Calculated properties

Ta$_{3}$Te$_{4}$ (P6$_{3}$/m, #176); r2SCAN+rVV10; theoretical density 9.73 g/cm^3; energy relative to the most stable decomposition products 54 meV/atom; atomisation energy per atom 5.35 eV per atom; DOS at E$_{F}$ 0.41 per eV per atom
Ti$_{2}$Si (P6$_{3}$/mmc, #194); r2SCAN meta-GGA; ΔH$_{f}$ -0.66 eV per atom